DFT results

crystal, space group, functional, result
AcTe₂S, Cmcm, optB86b-vdW, mass per unit volume 7.10 g/cm^3; formation energy with respect to competing phases -38 meV atom⁻¹; electronic density of states at the Fermi level N(EF) 0.17 per eV per atom
CaZn2P2, P-3m1, LAK, mass per unit volume 3.95 g/cm^3; formation energy with respect to competing phases -109 meV atom⁻¹